Simulation summary

[r2SCAN] Rb2LiAsO4 [Cmc2_1]: gap slope with pressure = 107 meV/GPa, calculated gap slope with log volume = -4.11 eV, calculated least direct gap slope with log volume = -4.30 eV, hydrostatic bulk modulus = 38.5 GPa
[r²SCAN+rVV10] In3AsP2 [Cc]: gap slope with pressure = 85.3 meV/GPa, calculated gap slope with log volume = -5.73 eV, calculated least direct gap slope with log volume = -5.73 eV, hydrostatic bulk modulus = 67.1 GPa